| Formula | Symmetry | Theory | Volume [Å³/atom] |
|---|---|---|---|
| Au2InGaTe4 | I-42m | DFT (PBEsol) | 31 |